First-principles data

When BAs [F-43m] (in biaxial tension in (111), equal strains in the plane, free along its normal) is calculated with DFT-r2SCAN, the length of the most stretched B–As bond at 22% biaxial strain is 2.464 Å and the length of the most stretched B–As bond at 24% biaxial strain is 2.501 Å.